First-principles data

We ran HSEsol on In<sub>4</sub>N<sub>2</sub>PAs [I-4] and found that its computed bandgap is 0.41 eV.